First-principles data

Formula; Symmetry; Theory; Density of states within about 0.2 eV of the Fermi level [states/eV per atom]; Shear modulus (Hill average) [GPa]; Young's modulus (Hill average) [GPa]; Elastic constant C11 [GPa]; Elastic constant C12 [GPa]; Elastic constant C13 [GPa]
MgPd6Ga; P4/mmm; DFT-PBEsol; 0.982; 44.46; 122.6; 191.6; 153.1; 155.3